unsaturated Si bond (backing atoms Ge, Ge, O) in the vicinity of the boundary between HfO₂/SiO₂ and Si₀.₇₅Ge₀.₂₅(001) constrained to the Si in-plane lattice parameter, 0.4 Å into the Si0.75Ge0.25 from interface 4, the lower (001) face of Si0.75Ge0.25 against SiO2, total charge 0, reaction: among the atoms of Si-H + HCl, a step that breaks Si-H, O-H and Hf-Cl and forms Si-Cl and H-H / DFT-r2SCAN (remark: one path at one site in one model; a more direct path may be much lower; not checked against measurements) / energy of the transition state relative to the neutral passivated site alone and HCl in the gas: 0.45 eV